Computed values

## V3Ru3Ga2 (space group R3m)
HSE06 results
density of states N(E) averaged over approximately E$_{F}$ ± 0.2 eV: 0.315 states/eV per atom

## zirconium vanadium iodide (ZrVI$_{6}$) (space group P$\bar{3}$1m, trigonal), neutral I monovacancy (v$_{I}$), pure-element reservoirs, 24-atom supercell
rVV10 results
remark: not the ground state
formation energy E$_{f}$: 2.56 eV

## BaSr3O4 (space group Pm-3m), S substituting for O (next to 6 Sr), 1 in 16
BEEF-vdW results
ΔE$_{sub}$: 1.73 eV

## (100) ordered GaP$_{0.8}$Sb$_{0.2}$ surface (space group I$\bar{4}$, tetragonal), t$_{film}$ = 17.6 Å
HSE06 results
ionisation energy: 5.05 eV

## ruthenium thallium fluoride (RuTlF$_{6}$) (space group R$\bar{3}$m, rhombohedral), (11$\bar{2}$0) facet, t$_{film}$ = 11.6 Å
SCAN+rVV10 results
largest local spin magnetic moment μ$_{spin}$: 2.146 Bohr magnetons

## Pb$_{3}$Sn$_{2}$S$_{3}$Te$_{2}$ (space group Cm, monoclinic)
HSE06 results
calculated widest band gap in the vicinity of the Fermi level: 0.982 eV
calculated highest occupied to lowest unoccupied eigenvalue gap: 0.982 eV

## tantalum vanadium carbide (TaV$_{2}$C$_{2}$) (space group R$\bar{3}$m, rhombohedral), Zr incorporated on the vanadium sublattice (Zr$_{V}$), 1/14 substitution
SCAN+rVV10 results
density of states N(E) averaged over approximately E$_{F}$ ± 0.4 eV: 0.479 states/eV per atom

## Ta$_{2}$GaC MAX phase, Ir incorporated on the Ta sublattice (IrTa), 1/16 substitution
WC results
density of states N(E) averaged over approximately E$_{F}$ ± 0.4 eV: 0.366 states/eV per atom

## nickel rhodium fluoride (NiRhF$_{6}$) (space group P312, trigonal)
HSE06 results
remark: doubtful
calculated widest band gap in the vicinity of the Fermi level: 1.858 eV

## HfPd2Cu (space group P4/mmm)
PET-OMat-S (machine-learned potential) results
G$_{VRH}$: 48.91 GPa
modulus of elasticity (Hill average): 132.5 GPa
elastic constant C$_{11}$: 186.3 GPa
elastic constant C$_{12}$: 157.6 GPa
elastic constant C$_{13}$: 99.26 GPa
elastic constant C$_{33}$: 289.3 GPa

## B2 ScIr, neutral Ir monovacancy (VIr), cell size N$_{atoms}$ = 32
r²SCAN results
average outward relaxation of the first-neighbor shell around the defect: -0.054 Å
largest host-atom relaxation distance: 0.054 Å

## Cs5H4Br (space group C2/m)
PBEsol results
remark: doubtful
harmonic mean of the directional hole effective masses: 1.665 m0

## HfTeSe$_{4}$ (space group C2/m, monoclinic), freestanding sheet, 2-layer stack
r²SCAN results
remark: doubtful
electron band mass: 0.16 m0

## vanadium chromium aluminum boride (VCr$_{2}$AlB$_{4}$) (space group Pmmm, orthorhombic), Mn incorporated on the Cr sublattice (Mn$_{Cr}$), 1/8 substitution
PBEsol results
density of states N(E) averaged over approximately E$_{F}$ ± 0.4 eV: 0.380 states/eV per atom

## NbIrCo (space group P63/mmc), (11-20) surface, 8.4 Å film
LDA results
electron work function: 4.93 eV

## Ta5Pt (space group C2/m), (100) surface, 14.4 Å film
SG4 results
electron work function: 4.07 eV

## ordered Sn$_{0.25}$Ge$_{0.3125}$Si$_{0.4375}$ (space group P3m1, trigonal), neutral Si monovacancy (VSi) (site 2 of 7), cell size N$_{atoms}$ = 48
r²SCAN results
remark: doubtful: the moment doesn't fit the electron count, so bands are partly filled on this k-mesh
cell spin magnetic moment: 0.667 Bohr magnetons
largest local spin magnetic moment μ$_{spin}$: 0.123 Bohr magnetons

## Zr$_{4}$GaPN$_{2}$ (space group P$\bar{6}$m2, hexagonal)
HSEsol results
density of states N(E) averaged over approximately E$_{F}$ ± 0.4 eV: 0.235 states/eV per atom

## Fe2Co (space group P-6m2), (11-20) surface, 6.1 Å film
PBEsol results
remark: doubtful
density of states N(E) averaged over approximately E$_{F}$ ± 0.2 eV: 1.169 states/eV per atom
degree of spin polarisation around E$_{F}$: -5.45 %
largest local spin magnetic moment μ$_{spin}$: 2.894 Bohr magnetons

## lithium strontium arsenide (LiSrAs) (space group Pnma, orthorhombic), (010) facet, t$_{film}$ = 11.2 Å
sX-LDA results
calculated lowest direct band-gap energy E$_{dir}$: 1.208 eV

## Sc4PSe2S (space group P2/m), neutral P-on-Se antisite (site 1 of 2), 32-atom cell, from the pure elements
PBEsol results
formation energy E$_{f}$: 0.21 eV

## Fe-Cu-Al compound FeCu$_{2}$Al$_{4}$ (space group I4/mmm, tetragonal)
EAM (force field) results
cell volume per atom: 15.4 Å^3/atom

## CsRbV2N4 (space group F-43m)
HSE06 results
longitudinal sound speed in the polycrystalline material: 6.424 km s⁻¹
transverse sound velocity v$_{t}$ of the polycrystalline aggregate: 3.291 km s⁻¹
Θ$_{D}$ (elastic): 422.8 K

## magnesium tin arsenide (MgSn$_{2}$As$_{2}$) (space group R$\bar{3}$m, rhombohedral), (11$\bar{2}$0) facet, t$_{film}$ = 6.1 Å
HSE06 results
remark: doubtful: this k-mesh is coarse for a metal
ionisation energy: 4.55 eV

## Sr-Ni compound Sr$_{2}$Ni$_{3}$ (space group Immm, orthorhombic), (100) facet, t$_{film}$ = 4.2 Å
BLYP results
surface energy σ: 0.95 J/m²

## HfZrNb2N4 (space group P-6m2), C substituting for N (next to 3 Nb and 3 Zr), 1 in 16
PBEsol results
density of states N(E) averaged over approximately E$_{F}$ ± 0.4 eV: 0.368 states/eV per atom

## Na3ScF6 (space group P21/c), (001) surface, 16.2 Å film
r²SCAN+D3(BJ) results
electron affinity: 0.63 eV

## radium strontium fluoride (RaSr$_{2}$F$_{6}$) (space group I4/mmm, tetragonal), (100) facet, t$_{film}$ = 8.4 Å
HSE06 results
calculated lowest direct band-gap energy E$_{dir}$: 7.096 eV

## In$_{2}$AlP$_{2}$As (space group P3m1, trigonal), Cd incorporated on the In sublattice (CdIn) (site 1 of 4), 1/16 substitution
TASK results
remark: doubtful: the moment doesn't fit the electron count, so bands are partly filled on this k-mesh
calculated widest band gap in the vicinity of the Fermi level: 1.520 eV
calculated highest occupied to lowest unoccupied eigenvalue gap: 0.000 eV

## magnesium yttrium silicide (Mg$_{2}$YSi$_{2}$) (space group P2/m, monoclinic), Sn incorporated on the Si sublattice (SnSi), 1/12 substitution
PBEsol results
ΔE$_{sub}$: 0.48 eV

## Mg$_{2}$Cd$_{4}$S$_{5}$Se (space group Cm, monoclinic), neutral native Mg interstitial (Mg$_{i}$), cell size N$_{atoms}$ = 36
LDA results
remark: doubtful
calculated widest band gap in the vicinity of the Fermi level: 1.080 eV

## BaLaSi2 (space group Cmcm)
PBEsol results
cell volume per atom: 27.8 Å^3/atom